Computed values

Task: estimate the r²SCAN result for a Zn atom (bonded to 4 O; 3.45 Å from the defect) at an O vacancy holding two H (charge 0; as two H on metals; the missing O was bonded to 1 In, 1 Ga and 1 Zn; nearest metals Ga at 1.7 Å, Zn at 2.0 Å, In at 2.6 Å, Zn at 3.0 Å and In at 3.6 Å) in low-density amorphous structure of InGaZnO₄ at 5.24 grams per cubic centimetre (remark: not checked against measurements; a learned potential made the glass; includes a lasting rearrangement of the glass; with the core hole its sign may differ).
Answer: initial-state Zn 1s core-level shift (CLS) from the mean Zn binding energy in the defect-free film 0.35 eV and initial-state Zn 1s core-level binding energy shift relative to the same atom in the defect-free structure 0.41 eV

Task: estimate the r²SCAN result for a Zn atom (bonded to 4 O; 3.12 Å from the defect) at an O vacancy holding one H (charge -1; as H on metal; the missing O was bonded to 2 Ga and 2 Zn; nearest metals Ga at 1.1 Å, Ga at 1.7 Å, Zn at 2.3 Å, Zn at 2.4 Å and Zn at 3.5 Å) in Ga-Zn-O in the amorphous phase (Ga:Zn at. ratio 1:1) (remark: not checked against measurements; a learned potential made the glass; metals trap two of the electrons; without the cell's charged background, about 0.2 eV higher per unit of positive charge; with the core hole its sign may differ).
Answer: initial-state Zn 1s core-level shift (CLS) from the mean Zn binding energy in the defect-free film -0.07 eV and initial-state Zn 1s core-level binding energy shift relative to the same atom in the defect-free structure 0.26 eV

Task: estimate the r²SCAN result for a Zn atom (with a share of the trapped electrons; neighbours O at 1.96, 2.00 and 2.05 Å; nearest metal Ga at 2.49 Å; 1.58 Å from the defect) at an O vacancy (charge 0; the missing O was bonded to 2 Ga and 1 Zn; nearest metals Ga at 1.5 Å, Ga at 1.6 Å, Zn at 1.6 Å, Zn at 3.7 Å and Ga at 3.8 Å) in amorphous Ga-Zn oxide (Ga:Zn = 2:1) (remark: not checked against measurements; a learned potential made the glass; with the core hole its sign may differ).
Answer: initial-state Zn 1s core-level shift (CLS) from the mean Zn binding energy in the defect-free film 1.10 eV and initial-state Zn 1s core-level binding energy shift relative to the same atom in the defect-free structure 1.19 eV

Task: estimate the r²SCAN result for a Zn atom (bonded to 4 O; 3.72 Å from the defect) at an O vacancy holding two H (charge 0; as two H on metals; the missing O was bonded to 1 In and 3 Zn; nearest metals Zn at 1.9 Å, Zn at 2.0 Å, In at 2.1 Å, Zn at 2.7 Å and Zn at 2.9 Å) in In-Zn-O in the amorphous phase (In:Zn at. ratio 1:2) (remark: not checked against measurements; a learned potential made the glass; with the core hole its sign may differ).
Answer: initial-state Zn 1s core-level shift (CLS) from the mean Zn binding energy in the defect-free film 0.03 eV and initial-state Zn 1s core-level binding energy shift relative to the same atom in the defect-free structure 0.07 eV

Task: estimate the r²SCAN result for a Zn atom (bonded to 3 O; to 4 O without the defect; 1.44 Å from the defect) at an O vacancy (charge 0; the missing O was bonded to 2 In and 2 Zn; nearest metals Zn at 1.4 Å, In at 1.8 Å, Zn at 1.9 Å, In at 2.5 Å and In at 3.5 Å) in amorphous InGaZnO_x (In/Ga/Zn molar ratio 2/1/3) (remark: not checked against measurements; a learned potential made the glass; with the core hole its sign may differ).
Answer: initial-state Zn 1s core-level shift (CLS) from the mean Zn binding energy in the defect-free film 0.81 eV and initial-state Zn 1s core-level binding energy shift relative to the same atom in the defect-free structure 0.93 eV

Task: estimate the r²SCAN result for a Zn atom (bonded to 4 O; to 5 O without the defect; 2.76 Å from the defect) at interstitial H (charge -1; as a hydroxyl; nearest metals Zn at 2.6 Å, Zn at 2.6 Å, Zn at 2.6 Å, Ga at 2.6 Å and Zn at 2.8 Å) in amorphous In-Ga-Zn oxide (In:Ga:Zn = 1:3:6) (remark: not checked against measurements; a learned potential made the glass; it may ionize in a larger cell; metals trap two of the electrons, and in HSE06 such forms are almost never as stable as charge +1; includes a lasting rearrangement of the glass; without the cell's charged background, about 0.2 eV higher per unit of positive charge; with the core hole its sign may differ).
Answer: initial-state Zn 1s core-level shift (CLS) from the mean Zn binding energy in the defect-free film 0.70 eV and initial-state Zn 1s core-level binding energy shift relative to the same atom in the defect-free structure 0.50 eV

Task: estimate the r²SCAN result for a Zn atom (bonded to 4 O; 2.39 Å from the defect) at interstitial H (charge +1; as a hydroxyl; nearest metals Zn at 2.4 Å, Zn at 2.4 Å, Zn at 2.5 Å, Zn at 2.8 Å and Zn at 2.8 Å) in In-Zn-O in the amorphous phase (In:Zn at. ratio 1:5) (remark: not checked against measurements; a learned potential made the glass; without the cell's charged background, about 0.2 eV higher per unit of positive charge; with the core hole its sign may differ).
Answer: initial-state Zn 1s core-level shift (CLS) from the mean Zn binding energy in the defect-free film 0.56 eV and initial-state Zn 1s core-level binding energy shift relative to the same atom in the defect-free structure 0.61 eV

Task: estimate the r²SCAN result for a Zn atom (neighbours O at 1.94, 1.96 and 2.05 Å; H at 1.66 Å; nearest metal Ga at 2.91 Å; 1.66 Å from the defect) at an O vacancy holding one H (charge +1; as H on metal; the missing O was bonded to 1 In and 2 Zn; nearest metals Zn at 1.9 Å, In at 1.9 Å, Zn at 1.9 Å, Ga at 3.5 Å and Ga at 3.7 Å) in amorphous InGaZnO_x (In/Ga/Zn molar ratio 1/2/1) (remark: not checked against measurements; a learned potential made the glass; includes a lasting rearrangement of the glass; without the cell's charged background, about 0.2 eV higher per unit of positive charge; with the core hole its sign may differ).
Answer: initial-state Zn 1s core-level shift (CLS) from the mean Zn binding energy in the defect-free film 0.79 eV and initial-state Zn 1s core-level binding energy shift relative to the same atom in the defect-free structure 0.79 eV

Q: What does r²SCAN give for a Zn atom (bonded to 4 O; 3.61 Å from the defect) at an O vacancy (charge +2; the missing O was bonded to 2 In and 1 Ga; nearest metals Ga at 2.0 Å, In at 2.2 Å, In at 2.5 Å, Ga at 3.3 Å and Zn at 3.6 Å) in amorphous InGaZnO_x (In/Ga/Zn molar ratio 2/1/2) (remark: not checked against measurements; a learned potential made the glass; includes a lasting rearrangement of the glass; without the cell's charged background, about 0.2 eV higher per unit of positive charge; with the core hole its sign may differ)?
A: The initial-state Zn 1s core-level shift (CLS) from the mean Zn binding energy in the defect-free film is 0.16 eV and the initial-state Zn 1s core-level binding energy shift relative to the same atom in the defect-free structure is -0.12 eV.

Task: estimate the r²SCAN result for a Zn atom (neighbours O at 1.93, 1.98, 2.00 and 2.40 Å; H at 1.69 Å; nearest metal Ga at 2.92 Å; 1.69 Å from the defect) at interstitial H (charge -1; as H on metal; nearest metals Zn at 1.7 Å, In at 1.8 Å, Ga at 2.8 Å, In at 3.3 Å and In at 3.4 Å) in amorphous In-Ga-Zn oxide (In:Ga:Zn = 4:1:1) (remark: not checked against measurements; a learned potential made the glass; usually not the lowest form at this charge; without the cell's charged background, about 0.2 eV higher per unit of positive charge; with the core hole its sign may differ).
Answer: initial-state Zn 1s core-level shift (CLS) from the mean Zn binding energy in the defect-free film 0.69 eV and initial-state Zn 1s core-level binding energy shift relative to the same atom in the defect-free structure 0.49 eV

Q: What does r²SCAN give for a Zn atom (bonded to 4 O; 3.28 Å from the defect) at an O vacancy holding two H (charge +2; as one H on metal and a hydroxyl; the missing O was bonded to 1 Ga and 3 Zn; nearest metals Ga at 1.7 Å, Zn at 2.3 Å, Zn at 2.8 Å, Zn at 3.0 Å and Zn at 3.4 Å) in Ga-Zn-O in the amorphous phase (Ga:Zn at. ratio 1:2) (remark: not checked against measurements; a learned potential made the glass; without the cell's charged background, about 0.2 eV higher per unit of positive charge; with the core hole its sign may differ)?
A: The initial-state Zn 1s core-level shift (CLS) from the mean Zn binding energy in the defect-free film is 0.06 eV and the initial-state Zn 1s core-level binding energy shift relative to the same atom in the defect-free structure is -0.03 eV.

Q: What does r²SCAN give for a Zn atom (neighbours O at 1.88, 2.01 and 2.02 Å; H at 1.63 Å; nearest metal Zn at 2.72 Å; 1.63 Å from the defect) at an O vacancy with one H 3.4 Å away (charge -1; as H on metal; the missing O was bonded to 1 Ga and 2 Zn; the metals nearest to the vacant site are Zn at 1.6 Å, Zn at 1.7 Å, Zn at 2.1 Å, Zn at 2.2 Å and Zn at 3.3 Å) in amorphous InGaZnO_x (In/Ga/Zn molar ratio 1/1/4) (remark: not checked against measurements; a learned potential made the glass; it may ionize in a larger cell; metals trap two of the electrons, and in HSE06 such forms are almost never as stable as charge +1; includes a lasting rearrangement of the glass; without the cell's charged background, about 0.2 eV higher per unit of positive charge; with the core hole its sign may differ)?
A: The initial-state Zn 1s core-level shift (CLS) from the mean Zn binding energy in the defect-free film is 0.49 eV and the initial-state Zn 1s core-level binding energy shift relative to the same atom in the defect-free structure is 0.58 eV.

Q: What does r²SCAN give for a Zn atom (bonded to 4 O; 3.98 Å from the defect) at interstitial H (charge -1; as a hydroxyl; nearest metals Zn at 2.4 Å, Zn at 2.4 Å, Zn at 2.4 Å, Ga at 2.6 Å and In at 2.7 Å) in amorphous In-Ga-Zn oxide (In:Ga:Zn = 5:1:6) (remark: not checked against measurements; a learned potential made the glass; it may ionize in a larger cell; metals trap two of the electrons, and in HSE06 such forms are almost never as stable as charge +1; includes a lasting rearrangement of the glass; without the cell's charged background, about 0.2 eV higher per unit of positive charge; with the core hole its sign may differ)?
A: The initial-state Zn 1s core-level shift (CLS) from the mean Zn binding energy in the defect-free film is 0.10 eV and the initial-state Zn 1s core-level binding energy shift relative to the same atom in the defect-free structure is -0.04 eV.